Computed values

| Crystal | Method | Result |
|---|---|---|
| Ag₂SiS₃(001) [P2₁/c] deposited on barium orthostannate (001) [I4/mmm] | r²SCAN+rVV10 | W_sep 0.61 J m⁻²; shortest nearest-neighbour distance across the interface 2.12 Å; interface dipole potential 1.50 eV |
| zinc selenide (110) with a pentatitanium trisilicide overlayer | r²SCAN | interfacial energy 0.78 J m⁻² |
| R-3m Ba2NF(10-14) on Fm-3m GeTe(110) | r²SCAN+rVV10 | W_sep 1.18 J m⁻²; shortest nearest-neighbour distance across the interface 1.86 Å; interface dipole potential -2.83 eV |
| RbSmS₂(0001) [R3̄m] deposited on hafnium triselenide (001) [P2₁/m] | r²SCAN+rVV10 | W_sep 0.35 J m⁻²; shortest nearest-neighbour distance across the interface 3.43 Å; interface dipole potential -3.15 eV |